AgAl2Au4Mn (No. 166) / r²SCAN / Vzz(Mn): -0.62 ×10²¹ V/m² / η of the EFG at Mn: 0.00 / absolute value of eQV_zz/h at the manganese nucleus: 4.98 MHz / maximum manganese nuclear quadrupole resonance (NQR) frequency: 1.49 MHz / Vzz(Ag): 1.09 ×10²¹ V/m² / η of the EFG at Ag: 0.00